Simulation summary

GaAcF6 [R-3m], (11-20)-oriented surface, 3.6 Å film / HSE06 / mean distance to the nearest neighbour: 1.976 Å / distance between the film's outermost nuclei: 2.526 Å / shortest distance between two atoms: 1.897 Å
GaAg2SrSi [I4mm], (100)-oriented surface, 4.4 Å film / HSE06 / computed band gap: 0.0 eV
SnSb2Te4 [R-3m], vanadium atom occupying a Sb lattice site, 1 in 8 / PBEsol / largest spin moment on one atom: 2.807 μB
Ti2CrGe2 [P4/mbm], Ta atom occupying a Ti lattice site, 1 in 12 / HSE06 / density of states within about 0.4 eV of the Fermi level: 0.322 states/eV per atom
Zn3PBrI2 [Pm], neutral I-site vacancy (3-fold site), 28-atom cell / r2SCAN+D3(BJ)-ATM / net spin moment of the cell: 1 μB / largest spin moment on one atom: 0.090 μB
Pb2SrTe3 [P-3m1] / PBEsol (remark: doubtful) / mean electronic relative permittivity: 13.89 / long-wavelength refractive index (mean over directions): 3.727
ReZrSe4 [P-1], neutral Re-site vacancy, 36-atom cell, from the pure elements / PET-OMat-S (machine-learned potential) (remark: doubtful: it includes the strain energy of another functional's geometry) / formation energy: 2.6 eV
Sn3TaS2Se6 [P2/m], freestanding sheet, 2 layers / HSE06+D3(BJ) / computed band gap: 0.0 eV